HSE06+BSE predicts that BaBi2ZrO6 (R-3) has a refractive index at 589 nm with excitons of 2.334.
GGA-PBEsol predicts that Ca2SrWO6 (C2/m) has a bulk modulus of 114 GPa.
rSCAN predicts that L12 Pt3Pb has a formation energy of -0.15 eV per atom.
MACE-MPA-0 (machine-learned potential) predicts that RbAu2PSe4 (I222) has a formation energy of -0.38 eV per atom.